SrTiSb in I4/mmm by DFT (PBEsol) → electronic DOS in a window of about ±0.2 eV centered on the Fermi energy 1.064 states/eV per atom
W2CSi in Pmc21, on the lattice of Ti2CSi by r²SCAN+D3(BJ) → electronic DOS in a window of about ±0.2 eV centered on the Fermi energy 0.474 states/eV per atom
Mo₃TiC₂Ge₂ in #156, cell parameters taken from Nb₃TiC₂Ge₂ by HSE06 hybrid DFT (remark: doubtful) → electronic DOS in a window of about ±0.2 eV centered on the Fermi energy 0.355 states/eV per atom
Nb6Cu3Ag in Amm2 by BLYP → electronic DOS in a window of about ±0.2 eV centered on the Fermi energy 0.629 states/eV per atom
LuCoIrGe₂ in #119, (001)-plane biaxial strain: -0.75% by r²SCAN+SOC → electronic DOS in a window of about ±0.2 eV centered on the Fermi energy 0.349 states/eV per atom, E_strained − E_unstrained 1.534 meV/atom, avg. in-plane stress (+ = tension) -2.092 GPa
ScS in P-6m2, on the lattice of ScSe by SOGGA → electronic DOS in a window of about ±0.2 eV centered on the Fermi energy 1.420 states/eV per atom, mean carrier speed at the Fermi energy 2.149 10⁵ m/s
AgLaYAl in #216, cell parameters taken from MgLaYAl by MS1 → electronic DOS in a window of about ±0.2 eV centered on the Fermi energy 0.837 states/eV per atom, mean carrier speed at the Fermi energy 2.588 10⁵ m/s
VSn₂Se₄Te₂ in #12, cell parameters taken from VPt₂Se₄Te₂ by HSE06 hybrid DFT → electronic DOS in a window of about ±0.2 eV centered on the Fermi energy 0.287 states/eV per atom, near-EF spin polarization 6.33 %, largest local magnetic moment (spin contribution) 1.874 μ_B
PtPdNi2Si2 in P4mm by optB88-vdW → electronic DOS in a window of about ±0.2 eV centered on the Fermi energy 0.164 states/eV per atom
TiHfGaAl in Pmmm by TPSS → electronic DOS in a window of about ±0.2 eV centered on the Fermi energy 0.723 states/eV per atom, mean carrier speed at the Fermi energy 4.378 10⁵ m/s
ScPt₂Ag in #123 by DFT (PBEsol) (remark: doubtful) → electronic DOS in a window of about ±0.2 eV centered on the Fermi energy 0.322 states/eV per atom, mean carrier speed at the Fermi energy 4.009 10⁵ m/s
Mo₃NbN₄ in #139 by r²SCAN+SOC → electronic DOS in a window of about ±0.2 eV centered on the Fermi energy 0.688 states/eV per atom
MgIrZn₂ in #139 by r2SCAN meta-GGA → electronic DOS in a window of about ±0.2 eV centered on the Fermi energy 0.333 states/eV per atom, mean carrier speed at the Fermi energy 7.236 10⁵ m/s, free-carrier plasma energy averaged over all directions 5.967 eV, intraband plasma frequency ωp (E ∥ ab) 6.067 eV, ωp ∥ c 5.761 eV, ρ × λ (directional average) 10.89 10⁻¹⁶ Ω m²
Nb3B4 in Immm by MVS → electronic DOS in a window of about ±0.2 eV centered on the Fermi energy 0.282 states/eV per atom
GeSbS3 in R3m by HSE03+SOC → electronic DOS in a window of about ±0.2 eV centered on the Fermi energy 0.620 states/eV per atom
Y₃AuAl₃Si₂ in #189 by DFT (PBEsol) → electronic DOS in a window of about ±0.2 eV centered on the Fermi energy 0.507 states/eV per atom, Voigt–Reuss–Hill shear modulus 53.87 GPa, E_Hill 136.1 GPa, elastic modulus C11 142.3 GPa, elastic modulus C12 72.65 GPa, elastic modulus C13 63.57 GPa
gamma′-Ni3Al in Pm-3m, +1.2% biaxial strain in the (110) plane by WC → electronic DOS in a window of about ±0.2 eV centered on the Fermi energy 0.951 states/eV per atom, mean carrier speed at the Fermi energy 2.303 10⁵ m/s
Hf₂IrPd in #225, cell parameters taken from Hf₂MnPd by HSE06 hybrid DFT → electronic DOS in a window of about ±0.2 eV centered on the Fermi energy 0.583 states/eV per atom, mean carrier speed at the Fermi energy 5.465 10⁵ m/s
NbRu2CN2 in Amm2 by HSE06 hybrid DFT → electronic DOS in a window of about ±0.2 eV centered on the Fermi energy 0.286 states/eV per atom
Au₃AgCu₂ in #123, cell parameters taken from Pd₃AgCu₂ by r2SCAN meta-GGA → electronic DOS in a window of about ±0.2 eV centered on the Fermi energy 0.249 states/eV per atom, free-carrier plasma energy averaged over all directions 8.972 eV, intraband plasma frequency ωp (E ∥ ab) 9.372 eV, ρ × λ (directional average) 7.983 10⁻¹⁶ Ω m², basal-plane ρλ 7.252 10⁻¹⁶ Ω m², c-axis resistivity scaling figure of merit (ρ0λ) 10.00 10⁻¹⁶ Ω m²
YNbGa in #129, cell parameters taken from YNbSi by HSE06 hybrid DFT → electronic DOS in a window of about ±0.2 eV centered on the Fermi energy 0.365 states/eV per atom
MgAg2Zn3 in P6/mmm, on the lattice of MgPd2Zn3 by r²SCAN+SOC → electronic DOS in a window of about ±0.2 eV centered on the Fermi energy 0.261 states/eV per atom
BaPt₂Li₄ in #139 by HSE06 hybrid DFT → electronic DOS in a window of about ±0.2 eV centered on the Fermi energy 0.392 states/eV per atom
Zr₂CuAs₄ in #115 by HSE06 hybrid DFT → electronic DOS in a window of about ±0.2 eV centered on the Fermi energy 0.163 states/eV per atom